Computed values

According to one-shot HSE06 on r2SCAN+rVV10 orbitals and geometries, an m-HfO2 (111) slab in vacuum (P21/c, 5 cation layers) (each face with 4 O exchanged for NH per 49 Å²) (remark: not checked against measurements; sensitive to the arrangement of H; the k-mesh can miss a band edge) has an E_vac − E_VBM averaged over both surfaces of 5.70 eV, an electron affinity χ (two-surface average) of 0.89 eV and a computed electronic band gap (counting any surface states) of 4.82 eV.

According to r2SCAN+rVV10, a slab model of the orthorhombic Pca21 Hf0.5Zr0.5O2 (100) surface (free-standing, 2 cation layers) (in-plane cell relaxed, areas from the as-cut cell, no adsorbates, polar axis along [001], Hf and Zr on alternating planes, faces identified by the as-cut polarization) (remark: not checked against measurements; the film left that phase as it relaxed, and what it became depends on the search; the k-mesh can miss a band edge) has an ionization energy I at the face with positive polarization charge of 8.66 eV, an ionisation potential at the negatively polarised face of 8.66 eV, an electron affinity of the positive polar surface of 3.35 eV, an electron affinity (EA) on the face with negative polarisation charge of 3.35 eV and a computed electronic band gap (counting any surface states) of 5.31 eV.

At the HSE06 on r2SCAN+rVV10 geometries level, a slab model of the orthorhombic Pca21 ZrO2 (100) surface (free-standing, 6 cation layers) (polar axis along c, 1 NH3 adsorbed on each surface per 26 Å² cell) (remark: not checked against measurements; sensitive to the arrangement of H; the k-mesh can miss a band edge) shows an E_vac − E_VBM averaged over both surfaces of 6.67 eV, an electron affinity χ (two-surface average) of 1.82 eV and a computed electronic band gap (counting any surface states) of 4.85 eV.